First-principles data

compound & method & applied gate bias [V] & capacitance-equivalent thickness t$_{CET}$ [nm] \\
\hline
CN|Si1Ge2Si1|H at +0.5% strain with 16×10¹² electrons per cm² & LDA (charged gate) & -2.22 & 1.75 \\
electron-doped CN/Si$_{5}$/Br (ε = +2%, n = 2×10¹³ cm⁻²) & r²SCAN & -1.95 & 1.81 \\